Computed values

When Al(CH$_{3}$)$_{3}$(ads) on (Al,Rh)-terminated RhAl(110) with CH$_{3}$(ads) already present at 7.9 nm⁻² (1.01 nm² cell) is calculated with r²SCAN+rVV10//rev-vdW-DF2 (remark: the same calculation in rev-vdW-DF2 missed its lab check on clean surfaces; an adsorbed state may be short-lived; it binds differently on the clean surface), the change in adsorption energy relative to the clean surface (positive = weaker binding) is 1.04 eV.
When CoCl(ads) on (Al,Co)-terminated CoAl(110) with CH$_{3}$CH(CH$_{2}$)CH$_{3}$(ads) already present at 3.3 nm⁻² (0.91 nm² cell) is calculated with r²SCAN+rVV10//rev-vdW-DF2 (remark: the same calculation in rev-vdW-DF2 missed its lab check on clean surfaces; the energy of spin polarization is rev-vdW-DF2's; the program warned about an electronic state; the slab's lower magnetic state isn't used), the change in adsorption energy relative to the clean surface (positive = weaker binding) is -0.40 eV.
When RuO(chd) adsorbed on Ru(10-15) precovered with 11.8 O per nm² (1.35 nm² cell, chd: 1,3-cyclohexadiene) is calculated with RPBE//rev-vdW-DF2 (remark: the same calculation in rev-vdW-DF2 missed its lab check on clean surfaces; the layer rearranges into a higher form than its reference, and a lower one may exist; an adsorbed state may be short-lived; the search may have missed a lower arrangement of the layer; it binds differently on the clean surface), the change in adsorption energy relative to the clean surface (positive = weaker binding) is 3.21 eV.
When Rh(EtCp)(chd) adsorbed on Rh(211) precovered with 7.3 CO per nm² (1.78 nm² cell, chd: 1,3-cyclohexadiene) is calculated with optB88-vdW//rev-vdW-DF2 (remark: the same calculation in rev-vdW-DF2 missed its lab check on clean surfaces; an adsorbate's ring lies on the surface, and has nearly left its metal; it binds differently on the clean surface), the change in adsorption energy relative to the clean surface (positive = weaker binding) is 0.74 eV.
When CH$_{3}$OH adsorbed on Ir(111) already carrying 2.9 CH$_{2}$CHCH$_{2}$ adsorbates per square nanometre (1.03 nm² cell) is calculated with optB88-vdW//rev-vdW-DF2 (remark: the same calculation in rev-vdW-DF2 missed its lab check on clean surfaces; it binds differently on the clean surface), the change in adsorption energy relative to the clean surface (positive = weaker binding) is 0.16 eV.
We ran r²SCAN+rVV10//rev-vdW-DF2 on Mo(acac)3 adsorbed on Mo(110) precovered with 14.3 Al per nm² (1.75 nm² cell, acac: acetylacetonate) (remark: the same calculation in rev-vdW-DF2 missed its lab check on clean surfaces; it binds differently on the clean surface) and found that its change in adsorption energy relative to the clean surface (positive = weaker binding) is 6.64 eV.
We ran rev-vdW-DF2 on Si3H8 adsorbed on Si-terminated C54-TiSi2(111) precovered with 3.9 (Cp) per nm² (1.82 nm² cell) (remark: this method missed its lab check on clean surfaces; it may split as it lands; an adsorbed state may be short-lived; the layer has a lower arrangement that the search missed; the clean surface's cell may differ in width; it binds differently on the clean surface) and found that its change in adsorption energy relative to the clean surface (positive = weaker binding) is 0.35 eV.
We ran RPBE//rev-vdW-DF2 on Al(CH3)2 adsorbed on Al-terminated RuAl(100) precovered with 1.9 chd per nm² (1.61 nm² cell, chd: 1,3-cyclohexadiene) (remark: the same calculation in rev-vdW-DF2 missed its lab check on clean surfaces; the program warned about an electronic state; the clean surface's cell may differ in width) and found that its change in adsorption energy relative to the clean surface (positive = weaker binding) is 0.16 eV.
We ran r²SCAN+rVV10//rev-vdW-DF2 on atomic H adsorbed on Co/Si-terminated CoSi(100) precovered with 2.6 acac per nm² (1.56 nm² cell, acac: acetylacetonate) (remark: the same calculation in rev-vdW-DF2 missed its lab check on clean surfaces; the slab's lower magnetic state isn't used; the clean surface's cell may differ in width) and found that its change in adsorption energy relative to the clean surface (positive = weaker binding) is 0.00 eV.
When SiH2Cl2 adsorbed on Ni-terminated δ-Ni2Si(100) (axes b < a < c) precovered with 22.9 Ni per nm² (1.05 nm² cell) is calculated with optB88-vdW//rev-vdW-DF2 (remark: the same calculation in rev-vdW-DF2 missed its lab check on clean surfaces; an adsorbed state may be short-lived; it may split as it lands; it binds differently on the clean surface), the change in adsorption energy relative to the clean surface (positive = weaker binding) is 0.71 eV.
When SiCl4 adsorbed on Si-terminated tetragonal MoSi2(112) precovered with 19.4 Mo per nm² (1.24 nm² cell) is calculated with optB88-vdW//rev-vdW-DF2 (remark: the same calculation in rev-vdW-DF2 missed its lab check on clean surfaces; an adsorbed state may be short-lived; it may split as it lands; it binds differently on the clean surface), the change in adsorption energy relative to the clean surface (positive = weaker binding) is -0.57 eV.
We ran optB88-vdW//rev-vdW-DF2 on SiH$_{4}$ adsorbed on the Si-terminated NbSi$_{2}$(10$\bar{1}$2) surface pre-covered by 5.2 I nm⁻² (1.53 nm² cell) (remark: the same calculation in rev-vdW-DF2 missed its lab check on clean surfaces; the layer rearranges into a higher form than its reference, and a lower one may exist; an adsorbed state may be short-lived) and found that its change in adsorption energy relative to the clean surface (positive = weaker binding) is 0.40 eV.
We ran r²SCAN+rVV10//rev-vdW-DF2 on SiHCl$_{3}$ on the PF$_{3}$-modified Mo$_{3}$Si(110) slab (silicon termination, initial PF$_{3}$ surface density 3.7 per nm²) (1.35 nm² cell) (remark: the same calculation in rev-vdW-DF2 missed its lab check on clean surfaces; it binds differently on the clean surface) and found that its change in adsorption energy relative to the clean surface (positive = weaker binding) is -0.10 eV.
We ran rev-vdW-DF2 on SiHI2 adsorbed on Si-terminated TaSi2(10-12) precovered with 7.9 CH3O per nm² (1.53 nm² cell) (remark: this method missed its lab check on clean surfaces; the surface itself rearranges; the layer rearranges into a lower form than its reference; an adsorbed state may be short-lived; the search may have missed a lower arrangement of the layer; may include a further rebuilding of the surface) and found that its change in adsorption energy relative to the clean surface (positive = weaker binding) is 1.15 eV.
When Ni(EtCp)2 adsorbed on Ni/Si-terminated NiSi(111) precovered with 7.8 Ni per nm² (1.54 nm² cell) is calculated with rev-vdW-DF2 (remark: this method missed its lab check on clean surfaces; an adsorbate's ring lies on the surface, and has nearly left its metal; it binds differently on the clean surface), the change in adsorption energy relative to the clean surface (positive = weaker binding) is -0.53 eV.
When SiH2I2 adsorbed on Si-terminated PtSi(011) (axes b < a < c) precovered with 3.8 CH3 per nm² (1.58 nm² cell) is calculated with optB88-vdW//rev-vdW-DF2 (remark: the same calculation in rev-vdW-DF2 missed its lab check on clean surfaces; it binds differently on the clean surface), the change in adsorption energy relative to the clean surface (positive = weaker binding) is -0.05 eV.